Formula & Space group & Case & Theory & Remark & Result \\
\hline
ordered W$_{0.125}$Mo$_{0.875}$ & I4/mmm, No. 139 & - & PBEsol & - & density of states within about 0.2 eV of the Fermi energy 0.601 states/eV per atom; arithmetic mean of the Voigt and Reuss shear moduli 130.0 GPa; aggregate Young's modulus Y (VRH) 338.4 GPa; c$_{11}$ 454.4 GPa; c$_{12}$ 227.2 GPa; c$_{13}$ 172.5 GPa \\
SnGe$_{4}$C & I$\bar{4}$m2, No. 119 & (001) in-plane biaxial strain of +0.75% & HSE06 & doubtful: the average over energy may be far from the value at the Fermi level itself, and can even change the other way & density of states within about 0.2 eV of the Fermi energy 0.074 states/eV per atom \\
intermetallic Ir$_{4}$Cu$_{3}$ & R3, No. 146 & - & SCAN+rVV10 & doubtful: the cell isn't fully relaxed & density of states within about 0.2 eV of the Fermi energy 0.899 states/eV per atom \\
molybdenum phosphide (MoP$_{2}$) & C2/m, No. 12 & (001) in-plane biaxial strain of -3% & WC & doubtful: the average over energy may be far from the value at the Fermi level itself, and can even change the other way & density of states within about 0.2 eV of the Fermi energy 0.205 states/eV per atom \\
PtGeSi & P4/nmm, No. 129 & - & HSE06 & - & density of states within about 0.2 eV of the Fermi energy 0.289 states/eV per atom \\
Y2IrSi & Amm2 & -1% uniaxial strain along [001] & HSE06 & - & density of states within about 0.2 eV of the Fermi energy 0.494 states/eV per atom; average electron speed at the Fermi level 3.862 10⁵ m/s; E$_{strained}$ − E$_{unstrained}$ 0.577 meV/atom; tension-positive uniaxial stress -0.827 GPa \\
intermetallic V$_{3}$Pd & Pm$\bar{3}$n, No. 223 & with the lattice vectors of V$_{3}$Ni & PBEsol & - & density of states within about 0.2 eV of the Fermi energy 1.505 states/eV per atom \\
CsCl-type FeSi & - & - & LDA & - & density of states within about 0.2 eV of the Fermi energy 0.358 states/eV per atom \\
scandium tantalum nitride (ScTaN$_{2}$) & R3m, No. 160 & - & PBEsol & - & density of states within about 0.2 eV of the Fermi energy 0.062 states/eV per atom \\
Hg2GaAl & C2/m & - & r²SCAN+SOC & - & density of states within about 0.2 eV of the Fermi energy 0.358 states/eV per atom \\
BaTaO3 & Pm-3m & on the lattice of BaScO3 & SCAN & - & density of states within about 0.2 eV of the Fermi energy 0.259 states/eV per atom \\
niobium molybdenum nitride (NbMoN$_{2}$) & Pmc2$_{1}$, No. 26 & - & PBEsol & - & density of states within about 0.2 eV of the Fermi energy 0.400 states/eV per atom; arithmetic mean of the Voigt and Reuss shear moduli 206.3 GPa; aggregate Young's modulus Y (VRH) 519.1 GPa; Poisson's ratio (Voigt–Reuss–Hill average) 0.258; isotropic aggregate V$_{P}$ 8.493 km/s; aggregate shear-wave velocity V$_{S}$ 4.849 km/s \\